amorphous InGaZnO4, In atom (with a share of the trapped electrons; neighbours O at 2.13, 2.15, 2.21, 2.40 and 2.43 Å; nearest metal In at 2.84 Å; 3.62 Å from the defect) at interstitial H (charge -1; as a hydroxyl; nearest metals Zn at 2.4 Å, Zn at 2.5 Å, In at 2.6 Å, Zn at 3.0 Å and Ga at 3.4 Å)
functional: r²SCAN ΔSCF
remark: not checked against measurements; a learned potential made the glass; metals trap two of the electrons, and in HSE06 such forms are almost never as stable as charge +1; without the cell's charged background, about 0.2 eV higher per unit of positive charge
In 3d chemical shift in binding energy, referenced to the average of all In sites in the defect-free film: -0.33 eV

amorphous indium zinc oxide with an atomic In:Zn ratio of 1:2, In atom (neighbours O at 2.00, 2.03, 2.08 and 2.19 Å; nearest metal Zn at 2.82 Å; 2.39 Å from the defect) at an O vacancy (charge +2; the missing O was bonded to 4 In; nearest metals In at 2.4 Å, In at 2.4 Å, In at 2.5 Å, In at 2.7 Å and Zn at 3.0 Å)
functional: HSE06 ΔSCF on r²SCAN geometries
remark: not checked against measurements; a learned potential made the glass; the structure isn't a minimum in HSE06; without the cell's charged background, about 0.2 eV higher per unit of positive charge
In 3d chemical shift in binding energy, referenced to the average of all In sites in the defect-free film: 0.61 eV

amorphous indium gallium oxide with an atomic In:Ga ratio of 3:1, In atom (with a share of the trapped electrons; neighbours O at 2.14, 2.18, 2.23 and 2.35 Å; nearest metal Ga at 2.70 Å; 3.79 Å from the defect) at an O vacancy holding one H (charge -1; as H on metal; the missing O was bonded to 1 In and 2 Ga; nearest metals Ga at 1.8 Å, In at 2.0 Å, Ga at 2.7 Å, Ga at 3.0 Å and Ga at 3.5 Å)
functional: HSE06 ΔSCF on r²SCAN geometries
remark: not checked against measurements; a learned potential made the glass; it may ionize in a larger cell; metals trap two of the electrons, and in HSE06 such forms are almost never as stable as charge +1; without the cell's charged background, about 0.2 eV higher per unit of positive charge
In 3d chemical shift in binding energy, referenced to the average of all In sites in the defect-free film: -0.60 eV

amorphous 1:1:2 indium-gallium-zinc oxide, In atom (neighbours O at 2.05, 2.07, 2.17, 2.27 and 2.42 Å; nearest metal Zn at 3.10 Å; 3.54 Å from the defect) at an O vacancy (charge +2; the missing O was bonded to 1 In, 1 Ga and 2 Zn; nearest metals Zn at 1.8 Å, In at 2.3 Å, Zn at 2.5 Å, Zn at 3.0 Å and Ga at 3.1 Å)
functional: r²SCAN ΔSCF
remark: not checked against measurements; a learned potential made the glass; includes a lasting rearrangement of the glass; without the cell's charged background, about 0.2 eV higher per unit of positive charge
In 3d chemical shift in binding energy, referenced to the average of all In sites in the defect-free film: 0.21 eV

amorphous In-Ga-Zn oxide (In:Ga:Zn = 5:1:6), In atom (with a share of the trapped electrons; neighbours O at 2.10, 2.11, 2.23 and 2.25 Å; nearest metal In at 2.88 Å; 2.35 Å from the defect) at an O vacancy holding one H (charge -1; as H on metal; the missing O was bonded to 3 In; nearest metals In at 1.9 Å, In at 2.2 Å, In at 2.4 Å, In at 2.5 Å and Ga at 3.6 Å)
functional: LAK ΔSCF on r²SCAN geometries
remark: not checked against measurements; a learned potential made the glass; it may ionize in a larger cell; metals trap two of the electrons, and in HSE06 such forms are almost never as stable as charge +1; includes a lasting rearrangement of the glass; without the cell's charged background, about 0.2 eV higher per unit of positive charge
In 3d chemical shift in binding energy, referenced to the average of all In sites in the defect-free film: -0.17 eV

amorphous In-Ga-Zn oxide (In:Ga:Zn = 3:2:1), In atom (with a share of the trapped electrons; neighbours O at 2.20, 2.22, 2.23, 2.41 and 2.61 Å; nearest metal Ga at 2.82 Å; 6.3 Å from the defect) at an O vacancy holding one H (charge -1; as H on metal; the missing O was bonded to 3 In and 1 Ga; nearest metals Ga at 2.0 Å, In at 2.3 Å, In at 2.3 Å, In at 2.8 Å and Zn at 3.5 Å)
functional: LAK ΔSCF on r²SCAN geometries
remark: not checked against measurements; a learned potential made the glass; it may ionize in a larger cell; metals trap two of the electrons, and in HSE06 such forms are almost never as stable as charge +1; includes a lasting rearrangement of the glass; without the cell's charged background, about 0.2 eV higher per unit of positive charge
In 3d chemical shift in binding energy, referenced to the average of all In sites in the defect-free film: -0.84 eV

amorphous In-Ga oxide (In:Ga = 1:2), In atom (neighbours O at 2.05, 2.16, 2.23, 2.28, 2.29, 2.33 and 2.56 Å; nearest metal Ga at 3.03 Å), defect-free, quenched sample 1
functional: HSE06 ΔSCF on r²SCAN geometries
remark: not checked against measurements; a learned potential made the glass
In 3d chemical shift in binding energy, referenced to the average of all In sites in the defect-free film: -0.13 eV

In$_{2}$O$_{3}$ in the amorphous phase, In atom (neighbours O at 2.13, 2.15, 2.18, 2.18 and 2.36 Å; H at 1.94 Å; nearest metal In at 3.28 Å; 1.94 Å from the defect) at an O vacancy holding one H (charge +1; as H on metal; the missing O was bonded to 4 In; nearest metals In at 2.0 Å, In at 2.1 Å, In at 2.4 Å, In at 2.4 Å and In at 3.7 Å)
functional: LAK ΔSCF on r²SCAN geometries
remark: not checked against measurements; a learned potential made the glass; without the cell's charged background, about 0.2 eV higher per unit of positive charge
In 3d chemical shift in binding energy, referenced to the average of all In sites in the defect-free film: 0.14 eV

amorphous 4:1:1 indium-gallium-zinc oxide, In atom (neighbours O at 2.12, 2.14, 2.15 and 2.15 Å; H at 1.81 Å; nearest metal In at 3.17 Å; 1.81 Å from the defect) at interstitial H (charge -1; as H on metal; nearest metals In at 1.8 Å, In at 2.0 Å, In at 2.4 Å, In at 3.2 Å and In at 3.6 Å)
functional: HSE06 ΔSCF on r²SCAN geometries
remark: not checked against measurements; a learned potential made the glass; the structure isn't a minimum in HSE06; usually not the lowest form at this charge; includes a lasting rearrangement of the glass; without the cell's charged background, about 0.2 eV higher per unit of positive charge
In 3d chemical shift in binding energy, referenced to the average of all In sites in the defect-free film: 0.18 eV

amorphous indium zinc oxide with an atomic In:Zn ratio of 1:1, In atom (neighbours O at 2.10, 2.16, 2.17, 2.18, 2.28 and 2.32 Å; nearest metal Zn at 3.10 Å; 3.83 Å from the defect) at interstitial H (charge +1; as a hydroxyl; nearest metals In at 2.5 Å, In at 2.6 Å, In at 2.9 Å, In at 3.2 Å and Zn at 3.2 Å)
functional: LAK ΔSCF on r²SCAN geometries
remark: not checked against measurements; a learned potential made the glass; includes a lasting rearrangement of the glass; without the cell's charged background, about 0.2 eV higher per unit of positive charge
In 3d chemical shift in binding energy, referenced to the average of all In sites in the defect-free film: 0.16 eV

amorphous In-Ga oxide (In:Ga = 2:1), In atom (neighbours O at 2.11, 2.20, 2.22, 2.22 and 2.32 Å; H at 1.94 Å; nearest metal Ga at 3.06 Å; 1.94 Å from the defect) at an O vacancy holding one H (charge +1; as H on metal; the missing O was bonded to 3 In and 1 Ga; nearest metals In at 2.1 Å, Ga at 2.1 Å, In at 2.4 Å, In at 2.6 Å and In at 3.3 Å)
functional: HSE06 ΔSCF on r²SCAN geometries
remark: not checked against measurements; a learned potential made the glass; without the cell's charged background, about 0.2 eV higher per unit of positive charge
In 3d chemical shift in binding energy, referenced to the average of all In sites in the defect-free film: 0.47 eV

amorphous In-Ga-Zn oxide (In:Ga:Zn = 2:1:1), In atom (neighbours O at 2.05, 2.06, 2.13, 2.14 and 2.20 Å; nearest metal In at 3.20 Å; 2.44 Å from the defect) at interstitial H (charge +1; as a hydroxyl; nearest metals Ga at 2.3 Å, In at 2.4 Å, Ga at 2.5 Å, Ga at 2.8 Å and In at 3.0 Å)
functional: LAK ΔSCF on r²SCAN geometries
remark: not checked against measurements; a learned potential made the glass; without the cell's charged background, about 0.2 eV higher per unit of positive charge
In 3d chemical shift in binding energy, referenced to the average of all In sites in the defect-free film: -0.11 eV

amorphous 3:1:2 indium-gallium-zinc oxide, random atom, defectless
functional: HSE06 ΔSCF on r²SCAN geometries
remark: not checked against measurements; a learned potential made the glass
In 3d XPS binding-energy shift from the element's mean in the defect-free film (14-site average): -0.01 eV
XPS binding-energy shift of In 3d from the indium average in the defect-free film (lowest value among 14 sites): -0.35 eV
In 3d core-level binding energy shift relative to the In average in the defect-free film (maximum over 14 sites): 0.31 eV
1σ spread of the In 3d core-level binding-energy shift over 14 sites: 0.22 eV
mean In 3d binding energy of the 10 sites bound to 5 O minus that of all In atoms in the defect-free film: 0.03 eV
mean In 3d binding energy of the 4 sites bound to 6 O minus that of all In atoms in the defect-free film: -0.13 eV

Al$_{2}$O$_{3}$ film on a cation-terminated (001) In$_{0.5}$Ga$_{0.5}$As substrate, In atom (bonded to 3 O at 2.08 to 2.29 Å and 2 As at 2.64 to 2.76 Å; 0.3 Å into the In0.5Ga0.5As from the interface) in a stack
functional: r²SCAN ΔSCF on HSE06 geometries
remark: atoms' shifts narrowly missed their lab check; one small model of the interface; the alloy is an ordered stand-in
indium 3d binding energy minus its average over the interior of the In$_{0.5}$Ga$_{0.5}$As: 0.00 eV

amorphous indium zinc oxide with an atomic In:Zn ratio of 2:1, metal atom (of those within 4 Å) whose 1s level changes most at interstitial H (charge +1)
functional: r²SCAN ΔSCF
remark: not checked against measurements; a learned potential made the glass; without the cell's charged background, about 0.2 eV higher per unit of positive charge; some sites include a lasting rearrangement of the glass
ΔE$_{B}$(In 3d) relative to the In average in the defect-free film (mean of 4 sites where the atom is In): -0.02 eV
lowest In 3d binding energy shift among 4 In sites with respect to the In average in the defect-free film: -0.22 eV
maximum ΔE$_{B}$(In 3d) over 4 In-occupied sites, referenced to the mean for In in the defect-free film: 0.18 eV
ΔE$_{B}$(Zn 2p) relative to the Zn average in the defect-free film (mean of 4 sites where the atom is Zn): 0.21 eV
lowest Zn 2p binding energy shift among 4 Zn sites with respect to the Zn average in the defect-free film: -0.06 eV
maximum ΔE$_{B}$(Zn 2p) over 4 Zn-occupied sites, referenced to the mean for Zn in the defect-free film: 0.44 eV

amorphous SiO$_{2}$ film on amorphous InGaZnO$_{4}$, In atom (bonded to 6 O at 2.01 to 2.45 Å; 0.7 Å into the amorphous SiO2 from the interface) in a stack
functional: PBEsol ΔSCF on HSE06 geometries
remark: atoms' shifts narrowly missed their lab check; one small model of the interface; includes this model's interface dipole
In 3d BE shift (reference: mean peak position inside the amorphous InGaZnO$_{4}$ film): 0.94 eV
initial-state ΔBE(In 3d) vs. mean line in the a-InGaZnO$_{4}$ interior: 0.71 eV
In 3d final-state shift vs. the mean BE inside the a-InGaZnO$_{4}$ layer: 0.23 eV

amorphous In-Ga-Zn oxide (In:Ga:Zn = 2:1:3), metal with a share of the trapped electrons at an O vacancy holding one H (charge -1; with two electrons trapped on metals)
functional: r²SCAN ΔSCF
remark: not checked against measurements; a learned potential made the glass; without the cell's charged background, about 0.2 eV higher per unit of positive charge; some sites may ionize in a larger cell; some sites include a lasting rearrangement of the glass; most sites are probably less stable than at charge +1
ΔE$_{B}$(In 3d) relative to the In average in the defect-free film (mean of 8 sites where the atom is In): -0.20 eV
lowest In 3d binding energy shift among 8 In sites with respect to the In average in the defect-free film: -0.43 eV
maximum ΔE$_{B}$(In 3d) over 8 In-occupied sites, referenced to the mean for In in the defect-free film: 0.09 eV

amorphous 3:1:1 indium-gallium-zinc oxide, In atom (with a share of the trapped electrons; neighbours O at 2.08, 2.26, 2.30 and 2.30 Å; nearest metal Zn at 2.89 Å; 1.92 Å from the defect) at an O vacancy (charge 0; the missing O was bonded to 2 In and 1 Zn; nearest metals In at 1.7 Å, Zn at 1.8 Å, In at 1.9 Å, In at 3.3 Å and Zn at 3.3 Å)
functional: HSE06 ΔSCF on r²SCAN geometries
remark: not checked against measurements; a learned potential made the glass; it may ionize in a larger cell; includes a lasting rearrangement of the glass
In 3d chemical shift in binding energy, referenced to the average of all In sites in the defect-free film: -0.93 eV

amorphous In-Zn oxide (In:Zn = 5:1), In atom (neighbours O at 2.07, 2.09, 2.11, 2.11 and 2.23 Å; nearest metal Zn at 3.10 Å), defect-free, quenched sample 2
functional: r²SCAN ΔSCF
remark: not checked against measurements; a learned potential made the glass
In 3d chemical shift in binding energy, referenced to the average of all In sites in the defect-free film: 0.04 eV

amorphous HfO$_{2}$ film on amorphous InGaZnO$_{4}$, In atom (bonded to 6 O at 2.11 to 2.33 Å; 4.5 Å into the amorphous InGaZnO4 from the interface) in a stack
functional: HSE06 ΔSCF
remark: atoms' shifts narrowly missed their lab check; one small model of the interface
In 3d BE shift (reference: mean peak position inside the amorphous InGaZnO$_{4}$ film): -0.13 eV

amorphous In-Ga-Zn oxide (In:Ga:Zn = 10:1:1), In atom (neighbours O at 2.10, 2.11, 2.15, 2.27 and 2.34 Å; H at 1.89 Å; nearest metal Zn at 2.93 Å; 1.89 Å from the defect) at interstitial H (charge -1; as H on metal; nearest metals In at 1.9 Å, In at 1.9 Å, In at 2.4 Å, Zn at 2.7 Å and In at 3.0 Å)
functional: r²SCAN ΔSCF
remark: not checked against measurements; a learned potential made the glass; usually not the lowest form at this charge; without the cell's charged background, about 0.2 eV higher per unit of positive charge
In 3d chemical shift in binding energy, referenced to the average of all In sites in the defect-free film: -0.40 eV

amorphous 2:3:1 indium-gallium-zinc oxide, In atom (neighbours O at 2.07, 2.10, 2.13, 2.15, 2.27 and 2.53 Å; nearest metal Zn at 3.10 Å), pristine, quenched model 1
functional: r²SCAN ΔSCF
remark: not checked against measurements; a learned potential made the glass
In 3d chemical shift in binding energy, referenced to the average of all In sites in the defect-free film: -0.49 eV

amorphous 1:1:4 indium-gallium-zinc oxide, In atom (with a share of the trapped electrons; neighbours O at 2.08, 2.12, 2.17 and 2.17 Å; nearest metal Ga at 2.77 Å; 2.55 Å from the defect) at an O vacancy holding one H (charge -1; as H on metal; the missing O was bonded to 1 In and 2 Zn; nearest metals Zn at 1.9 Å, Zn at 1.9 Å, In at 2.5 Å, Zn at 3.0 Å and Ga at 3.1 Å)
functional: HSE06 ΔSCF on r²SCAN geometries
remark: not checked against measurements; a learned potential made the glass; metals trap two of the electrons, and in HSE06 such forms are almost never as stable as charge +1; includes a lasting rearrangement of the glass; without the cell's charged background, about 0.2 eV higher per unit of positive charge
In 3d chemical shift in binding energy, referenced to the average of all In sites in the defect-free film: -0.22 eV

amorphous 4:2:3 indium-gallium-zinc oxide, In atom (neighbours O at 2.16, 2.17, 2.20, 2.25 and 2.26 Å; H at 1.86 Å; nearest metal In at 3.16 Å; 1.86 Å from the defect) at interstitial H (charge -1; as H on metal; nearest metals In at 1.9 Å, In at 2.1 Å, In at 3.0 Å, Zn at 3.3 Å and Ga at 3.6 Å)
functional: LAK ΔSCF on r²SCAN geometries
remark: not checked against measurements; a learned potential made the glass; usually not the lowest form at this charge; without the cell's charged background, about 0.2 eV higher per unit of positive charge
In 3d chemical shift in binding energy, referenced to the average of all In sites in the defect-free film: -0.44 eV